With harmonic transition-state theory on RPBE//rev-vdW-DF2, we obtain for CCHCH(O)CCC* dissociation into CCCCHO* and CHC* on Ru(10-11) a log10 of the rate constant of the forward reaction in s⁻¹ at 200 °C of 6.4, a log10 of the rate constant of the forward reaction in s⁻¹ at 300 °C of 7.6, a log10 of the rate constant of the forward reaction in s⁻¹ at 400 °C of 8.5 and a lg(k_rev/s⁻¹) at 300 °C, site-normalised, unit coverages of -0.5.

With harmonic transition-state theory on rev-vdW-DF2, we obtain for the elementary step cyclo[C(CHCH)CHCHCHCH]* → cyclo[C(CHC)CHCHCHCH]* + H* on the Mo(110) surface (remark: this method missed its lab check on barriers) a log10 of the rate constant of the forward reaction in s⁻¹ at 200 °C of 7.3, a log10 of the rate constant of the forward reaction in s⁻¹ at 300 °C of 8.4, a log10 of the rate constant of the forward reaction in s⁻¹ at 400 °C of 9.1 and a lg(k_rev/s⁻¹) at 300 °C, site-normalised, unit coverages of 5.4.

Calculations on COOH* dissociation into CO* and OH* on Rh(111) with harmonic transition-state theory on RPBE//rev-vdW-DF2 yield a log10 of the rate constant of the forward reaction in s⁻¹ at 200 °C of 8.8, a log10 of the rate constant of the forward reaction in s⁻¹ at 300 °C of 9.6, a log10 of the rate constant of the forward reaction in s⁻¹ at 400 °C of 10.2 and a lg(k_rev/s⁻¹) at 300 °C, site-normalised, unit coverages of 5.6.